Calculated properties

When a Cu-on-Pt substitution (site 2 of 3) in tetragonal Pt3Al (P4/mbm, no. 127) (1 in 24) is calculated with MACE-MPA-0 (machine-learned potential), the substitution energy is 0.28 eV.
We ran SevenNet-l3i5 (machine-learned potential) on a Sb-on-Te substitution (site 1 of 4) in ordered Hf0.5Ti0.5SeTe (P3m1, no. 156) (1 in 12) (remark: doubtful: it includes the strain energy of another functional's geometry) and found that its substitution energy is 1.05 eV.